Simulation summary

At the HSE06 level, Ti5Ga11 (space group P4mm) shows a density of electronic states g(E) within roughly 0.4 eV on either side of the Fermi level of 0.274 states/eV per atom.
At the r²SCAN+SOC level, ZrPdIn5 (space group P4/mmm) shows a density of electronic states g(E) within roughly 0.4 eV on either side of the Fermi level of 0.440 states/eV per atom.
According to OFR2, a neutral titanium monovacancy in titanium tantalum niobium carbide Ti₂TaNbC₄ (space group Pmmm) (32-atom cell, from the pure elements) (remark: doubtful: it includes the strain energy of another functional's geometry) has a formation enthalpy of 6.32 eV.
At the GAM level, the (101̄0) surface of UAu₂ intermetallic (space group P6/mmm) (16.6 Å film) (remark: not the ground state; doubtful) shows a vacuum work function of 4.50 eV.
According to PBEsol, wolframite-type MoNiO₄ (space group P2/c) has a lattice parameter a of 4.508 angstrom, a lattice parameter b of 5.612 angstrom and a lattice parameter c of 4.858 angstrom.
According to WC, rhenium at the germanium position in chalcopyrite CdGeAs₂ (1 in 8) (remark: doubtful) has a M_tot per cell of 0.083 Bohr magnetons and a largest atomic spin magnetic moment of 0.037 Bohr magnetons.
At the r²SCAN level, the (100) surface of ZrPt7Si2 (space group I4/mmm) (4.0 Å film) shows a surface formation energy of 2.05 J m⁻².
At the PET-OMat-S+D3(BJ) (machine-learned potential) level, aluminum at the tungsten position in 2H-WSe₂ (space group P6₃/mmc) (1 in 8) shows an energy of substitution of 2.05 eV.
At the r²SCANh level, Te substituting for Se in La2OSe2 (space group Ibam) (1 in 12) shows a theoretical largest gap near EF of 1.480 eV and a theoretical E_LUMO − E_HOMO of 1.480 eV.
At the MACE-MPA-0 (machine-learned potential) level, FeAl₂Cd₄ intermetallic (space group C2/m) shows a modulus of rigidity (Hill average) of 22.11 GPa, an E_VRH of 58.92 GPa, a frequency of the highest optical mode at Γ in the computed cell of 291.9 cm-1, an alloy formation enthalpy from the Cmcm parent compounds FeAl₆ and FeCd₆ of 98.79 meV per atom, a Poisson's ratio from the Hill-averaged bulk and shear moduli of 0.332 and a polycrystalline longitudinal sound velocity of 3.560 km s⁻¹.
At the r²SCAN+rVV10 level, Ge2Sb4STe7 (space group Pm) shows a lattice parameter a of 7.261 angstrom, a lattice parameter b of 4.197 angstrom, a lattice parameter c of 14.06 angstrom, a calculated density of 6.130 g/cm3, an avg. NN distance rNN of 2.877 angstrom and an angle between the a and c axes of the conventional cell of 100.1 degrees.
According to WC, Li₄Rh₂AlGa intermetallic (space group P4̄m2) has a density of electronic states g(E) within roughly 0.4 eV on either side of the Fermi level of 0.307 states/eV per atom.
According to PBEsol, the (101̄1) surface of yttrium scandium oxide YScO₃ (space group R3̄) (13.6 Å film) has a theoretical lowest direct band-gap energy E_dir of 3.363 eV.
At the MACE-MPA-0 (machine-learned potential) level, the (11-20) surface of Ca2Cu2AsSb (space group P-6m2) (6.4 Å film) shows a surface formation energy of 0.87 J m⁻².
At the PBEsol+SOC level, Au3NbTe4 (space group P-43m) shows a theoretical largest gap near EF of 0.922 eV and a theoretical E_LUMO − E_HOMO of 0.922 eV.
According to r²SCAN, a neutral lanthanum monovacancy in LaScSn₆ intermetallic (space group P4/mmm) (32-atom cell) has an average nearest-neighbor outward relaxation at the defect site of -0.172 angstrom and a displacement d_max of the most displaced host atom of 0.194 angstrom.
According to HSE06, AuAsO₃ (space group C2/m) has a theoretical largest gap near EF of 0.394 eV and a theoretical E_LUMO − E_HOMO of 0.394 eV.
At the AM05 level, Cd substituting for Al (site 1 of 3) in AgAl5 (space group P4/mmm) (1 in 20) shows a density of electronic states g(E) within roughly 0.4 eV on either side of the Fermi level of 0.392 states/eV per atom.
According to rVV10, the tin mercury selenide SnHgSe₂ (space group R3m) has a mean atomic volume of 31.7 Å^3/atom.
According to PBEsol, gallium at the cobalt position (next to 9 Co and 3 Pd) in MnFe₂Co₄Pd₂ intermetallic (space group P3m1) (6.25% Ga) (remark: doubtful) has a lattice parameter a of 2.575 angstrom, a lattice parameter c of 18.50 angstrom, an average distance from the dopant site to its 12 nearest neighbors of 2.574 angstrom and a change in average atomic volume of 1.473 %.
According to HSE06, a neutral selenium monovacancy in AgScSrSSe₂ (space group Cmcm) (36-atom cell) has a theoretical largest gap near EF of 1.216 eV and a theoretical E_LUMO − E_HOMO of 1.216 eV.
At the HSE12s level, YRuCo₂Ga₄ intermetallic (space group R3̄m) shows a density of electronic states g(E) within roughly 0.2 eV on either side of the Fermi level of 0.339 states/eV per atom.
At the MS-PBEl level, a sheet of HfPtS3Se (space group Pm) (1 layer) (remark: doubtful) shows a valence band maximum below the vacuum level of 6.13 eV.
At the MS-B86bl level, the (010) surface of CdPb₂Se₂Te (space group Immm) (9.1 Å film) shows a theoretical band gap of 0.44 eV.
According to HSE06, niobium at the zirconium position in zirconium silicide Zr₂Si (space group I4/mcm) (1 in 16) has an energy of substitution of 0.25 eV.
According to HSE06, the (100) surface of Mg₂Y₂Cu intermetallic (space group Ibam) (12.7 Å film) (remark: doubtful: it includes the strain energy of another functional's geometry) has a surface formation energy of 1.17 J m⁻².
According to HLE17, the zirconium iridium phosphide ZrIrP (space group P31m) has a density of electronic states g(E) within roughly 0.4 eV on either side of the Fermi level of 0.571 states/eV per atom.
At the PBEsol level, the (0001) surface of hexagonal YH₃O₃ (5.2 Å film) shows a valence band maximum below the vacuum level of 5.66 eV.
At the HSEsol level, Sc₄As₃Se (space group Pm3̄m) shows a B0 of 99 GPa.
At the PBEsol level, PbLi₂GeCl₆ (space group R3) shows an E_f of -1.33 eV atom⁻¹.
According to r²SCAN+SOC, the (100) surface of PtAu intermetallic (space group Cmmm) (6.9 Å film) has a vacuum work function of 4.85 eV.
At the EAM (force field) level, Au₃Ag₂ intermetallic (space group P4/m) shows a lowest zone-centre optic mode frequency (negative when imaginary) of 67.08 cm-1.